First-principles data

compound, case, method, remark, result
"bare α-quartz SiO2(0001), closed by siloxane bridges", surface O atom (bonded to 2 Si; 0.1 Å below the surface's top heavy atom; one of 21 alike), HSE06 ΔSCF on r2SCAN+rVV10 geometries, "its lab check passed, but had no case like this", O 1s core-electron binding energy (CEBE) relative to vacuum after calibration to a single measured line 538.63 eV; O 1s chemical shift referenced to the substrate's own O 1s line 0.33 eV
hydroxylated anatase TiO₂(001) surface (4.7 terminal OH/nm²), "surface O atom (bonded to 2 Ti, and to Hf of the adsorbate; 0.9 Å below the adsorbate-free surface's top heavy atom) beside reacted Hf(NMe2)4 (turned into C8H25HfN4 (with H from the slab, on O and Ti)), coverage 0.78 × 10¹⁴ cm⁻²", r2SCAN ΔSCF on r2SCAN+rVV10 geometries, "its lab check passed, but had no case like this; the real surface's full reconstruction is left out; other products may be lower", "O 1s core-level binding energy (CLBE, from the surface's pre-adsorption vacuum level, aligned to one measured peak) 536.25 eV; O 1s chemical shift referenced to the substrate's own O 1s line 0.60 eV; initial-state O 1s chemical shift referenced to the substrate signal 0.27 eV; O 1s final-state shift vs. the substrate line 0.33 eV"
"Mo(110), with half a layer of O in threefold hollows (2×1)", "O atom (bonded to C) of intact adsorbed tricarbonyl(1,3-cyclohexadiene)ruthenium, coverage 0.89 per nm²", RPBE ΔSCF on r2SCAN+rVV10 geometries, "its lab check passed, but had no case like this; at best metastable, as a reacted form is lower", "O 1s binding energy (referenced to the Fermi level, calibrated to one measured line) 532.87 eV"
"fluorinated bixbyite Y2O3(111), with 9.3 F per nm²", surface O atom (bonded to 4 Y; 1.9 Å below the surface's top heavy atom; one of 14 alike), r2SCAN ΔSCF on r2SCAN+rVV10 geometries, "its lab check passed, but had no case like this; one of several forms of this termination", O 1s core-electron binding energy (CEBE) relative to vacuum after calibration to a single measured line 534.12 eV; O 1s chemical shift referenced to the substrate's own O 1s line 0.27 eV; initial-state O 1s chemical shift referenced to the substrate signal 0.19 eV; O 1s final-state shift vs. the substrate line 0.08 eV
hydrogen-passivated Si(111) surface with one H per outermost Si atom, "O atom (in Cl2HMoO2; bonded to Mo) of reacted MoO2Cl2 (split into Cl2MoO (on H and Si) and O (on Si)), coverage 0.87 × 10¹⁴ cm⁻²", PBEsol ΔSCF on r2SCAN+rVV10 geometries, "its lab check passed, but had no case like this; other products may be lower; less sure, as electrons probably drifted into a level that the hole pulls down", "O 1s core-level binding energy (CLBE, from the surface's pre-adsorption vacuum level, aligned to one measured peak) 535.82 eV"
bare W(110) surface, "O atom (in C2H4O; bonded to H and C, and to W of the surface) of reacted acetic acid (split into C2H4O (on W) and O (on W)), coverage 0.88 × 10¹⁴ cm⁻²", PBEsol ΔSCF on r2SCAN+rVV10 geometries, "its lab check passed, but had no case like this; other products may be lower", "O 1s binding energy (referenced to the Fermi level, calibrated to one measured line) 532.95 eV"
"fluorinated hexagonal La2O3(0001), with 15.0 F per nm²", surface O atom (bonded to 3 La; 2.8 Å below the surface's top heavy atom; one of 2 alike), HSE06 ΔSCF on r2SCAN+rVV10 geometries, "its lab check passed, but had no case like this; one of several forms of this termination; the surface is metastable, as it has a lower form; a little less sure, as it converged slowly", O 1s core-electron binding energy (CEBE) relative to vacuum after calibration to a single measured line 534.02 eV
TiN(001)/a-SiO₂/TiN(001) stack with 1.7 extra O atoms per nm², mean line of the regular O atoms 3 to 5.5 Å from the metal in the amorphous SiO2 in a stack, PBEsol ΔSCF on r2SCAN geometries, one small model of the interface; the oxide's binding energies are probably too high, "O 1s binding energy relative to the Fermi level, calibrated to one measured line 532.63 eV"
bare Co(0001), "O atom (in C5MoO5; bonded to C, and to Co of the surface; one of 2 alike) of reacted Mo(CO)6 (split into C5MoO5 (on Co) and CO (on Co)), coverage 1.19 per nm²", r2SCAN ΔSCF on r2SCAN+rVV10 geometries, "its lab check passed, but had no case like this; other products may be lower", "O 1s binding energy (referenced to the Fermi level, calibrated to one measured line) 531.09 eV"
"Ir(111), with a quarter layer of O in fcc hollows (2×2)", "surface O atom (bonded to 3 Ir, and to Hf of the adsorbate; 0.2 Å above the adsorbate-free surface's top heavy atom) beside intact adsorbed HfCp(NMe2)3, coverage 0.98 per nm²", RPBE ΔSCF on r2SCAN+rVV10 geometries, "its lab check passed, but had no case like this", "O 1s binding energy (referenced to the Fermi level, calibrated to one measured line) 530.21 eV"
TiN(001)/monoclinic HfO₂(010)/TiN(001) capacitor with excess oxygen (7.5 atoms/nm²), O atom (bonded to 4 Ti at 2.00 to 2.31 Å; 0.3 Å from the defect's centre; 0.3 Å into the electrode from the electrode's outer plane) at an N vacancy (in the electrode's outer plane) in a stack, r2SCAN ΔSCF, atoms' shifts narrowly missed their lab check; one small model of the interface; includes a wider rearrangement of the stack; atoms move off their sites, "O 1s binding energy relative to the Fermi level, calibrated to one measured line 530.21 eV"
"fluorinated monoclinic HfO2(-111), with 18.3 F per nm²", "O atom (bonded to H and C, and to Hf of the surface; donating an H bond to F) of intact adsorbed MeOH, coverage 0.76 per nm²", HSE06 ΔSCF on r2SCAN+rVV10 geometries, "its lab check passed, but had no case like this; the surface is metastable, as it has a lower form; a bond of the surface opens", "O 1s core-level binding energy (CLBE, from the surface's pre-adsorption vacuum level, aligned to one measured peak) 540.12 eV; O 1s chemical shift referenced to the substrate's own O 1s line 2.17 eV"
"AlN(10-10), with one OH on each top Al and one H on each top N", "surface O atom (bonded to Al, and to Mo of the adsorbate; level with the adsorbate-free surface's top heavy atom) beside the adsorbed product of the step O-H* + MoO2Cl2 → O-MoO2Cl* + HCl, coverage 1.08 per nm²", HSE06 ΔSCF on r2SCAN+rVV10 geometries, "its lab check passed, but had no case like this; the surface is metastable, as it has a lower form; the product may have lower forms", "O 1s core-level binding energy (CLBE, from the surface's pre-adsorption vacuum level, aligned to one measured peak) 535.87 eV"
clean α-Al₂O₃(0001) surface, "surface O atom (bonded to 3 Al, and to Ga of the adsorbate; 0.1 Å above the adsorbate-free surface's top heavy atom; one of 2 alike) beside reacted GaEt3 (split into C4H10Ga (on Al and O) and C2H5 (on Al)), coverage 0.73 × 10¹⁴ cm⁻²", PBEsol ΔSCF on r2SCAN+rVV10 geometries, "its lab check passed, but had no case like this; other products may be lower", "O 1s core-level binding energy (CLBE, from the surface's pre-adsorption vacuum level, aligned to one measured peak) 536.16 eV; O 1s chemical shift referenced to the substrate's own O 1s line 0.70 eV"
beta-Ga₂O₃ (010) (clean surface), "surface O atom (bonded to 4 Ga; 1.6 Å below the adsorbate-free surface's top heavy atom) beside reacted EtSH (split into C2H5S (on Ga) and H (on O)), coverage 0.73 × 10¹⁴ cm⁻²", HSE06 ΔSCF on r2SCAN+rVV10 geometries, "its lab check passed, but had no case like this; the surface is metastable, as it has a lower form; other products may be lower", "O 1s core-level binding energy (CLBE, from the surface's pre-adsorption vacuum level, aligned to one measured peak) 536.80 eV; O 1s chemical shift referenced to the substrate's own O 1s line 0.51 eV"
bare C54-phase TiSi₂(001), "O atom (bonded to C and Al, and to Ti of the surface) of intact adsorbed AlMe2(OiPr), coverage 0.64 × 10¹⁴ cm⁻²", RPBE ΔSCF on r2SCAN+rVV10 geometries, "its lab check passed, but had no case like this; the thin slab distorts; the surface is metastable, as it has a lower form; a bond of the surface opens", "O 1s binding energy (referenced to the Fermi level, calibrated to one measured line) 531.77 eV"
pristine (1̄11) facet of m-ZrO₂, "surface O atom (bonded to H and 2 Zr; 0.1 Å above the adsorbate-free surface's top heavy atom) beside reacted HF (split into F (on Zr) and H (on O)), coverage 0.75 × 10¹⁴ cm⁻²", r2SCAN ΔSCF on r2SCAN+rVV10 geometries, "its lab check passed, but had no case like this; other products may be lower", "O 1s core-level binding energy (CLBE, from the surface's pre-adsorption vacuum level, aligned to one measured peak) 536.91 eV; O 1s chemical shift referenced to the substrate's own O 1s line 1.76 eV; initial-state O 1s chemical shift referenced to the substrate signal 0.49 eV; O 1s final-state shift vs. the substrate line 1.27 eV"
pristine (001) facet of m-WO₃, surface O atom (bonded to 2 W; 1.8 Å below the surface's top heavy atom; one of 8 alike), r2SCAN ΔSCF on r2SCAN+rVV10 geometries, "its lab check passed, but had no case like this", O 1s core-electron binding energy (CEBE) relative to vacuum after calibration to a single measured line 537.05 eV; O 1s chemical shift referenced to the substrate's own O 1s line 0.11 eV; initial-state O 1s chemical shift referenced to the substrate signal -0.10 eV; O 1s final-state shift vs. the substrate line 0.21 eV
"Si₀.₅Ge₀.₅(100) with OH and H coadsorbed at the Si and Ge sites, respectively, of every dimer, on alternate sides of the row", "O atom (in CO2; bonded to C, and to Si of the surface) of reacted CO2 (inserted into a surface Ge-Si bond), coverage 0.82 × 10¹⁴ cm⁻²", HSE06 ΔSCF on r2SCAN+rVV10 geometries, one random arrangement of the alloy; other products may be lower, "O 1s core-level binding energy (CLBE, from the surface's pre-adsorption vacuum level, aligned to one measured peak) 536.60 eV"
bare Ta(110) surface, "O atom (in OH; bonded to H, and to 3 Ta of the surface) of reacted H2O (split into OH (on Ta) and H (on Ta)), coverage 0.81 × 10¹⁴ cm⁻²", PBEsol ΔSCF on r2SCAN+rVV10 geometries, other products may be lower, "O 1s binding energy (referenced to the Fermi level, calibrated to one measured line) 532.84 eV"
pristine TiN(100), "O atom (bonded to H and S, and to Ti of the surface) of intact adsorbed MeSO3H, coverage 0.86 × 10¹⁴ cm⁻²", PBEsol ΔSCF on r2SCAN+rVV10 geometries, "its lab check passed, but had no case like this; at best metastable, as a reacted form is lower", "O 1s binding energy (referenced to the Fermi level, calibrated to one measured line) 534.88 eV"
amorphous InGaZnO4 with 6.9 OH per nm², "surface O atom (bonded to Ga, and to Si of the adsorbate; 0.3 Å below the adsorbate-free surface's top heavy atom; one of 2 alike) beside the adsorbed product of the step O-H* + O-SiH3* → (O)2SiH2* + H2 (earlier: SiH3(NiPr2) binds at O-H and loses NiPr2 as HNiPr2), coverage 0.86 per nm²", HSE06 ΔSCF on r2SCAN+rVV10 geometries, "its lab check passed, but had no case like this; one small patch, and a learned potential made the glass; the surface is metastable, as it has a lower form; the product may have lower forms", "O 1s core-level binding energy (CLBE, from the surface's pre-adsorption vacuum level, aligned to one measured peak) 535.72 eV; O 1s chemical shift referenced to the substrate's own O 1s line 1.18 eV"
gaseous nitrous oxide (N2O), "O atom (bonded to N), isolated molecule", PBEsol ΔSCF on r2SCAN+rVV10 geometries, -, O 1s core-electron binding energy (CEBE) relative to vacuum after calibration to a single measured line 541.82 eV; O 1s BE shift from O with 2 bonded H neighbors in H₂O vapor 1.92 eV
amorphous Ta2O5 between TiN(001) electrodes with 5.2 more O per nm², O atom (bonded to 2 Ta at 1.86 to 1.92 Å with an angle of 154°; 4.0 Å into the amorphous Ta2O5 from the electrode's outer plane) in a stack, r2SCAN ΔSCF, atoms' shifts narrowly missed their lab check; one small model of the interface; the oxide's binding energies are probably too high, "O 1s binding energy relative to the Fermi level, calibrated to one measured line 530.37 eV"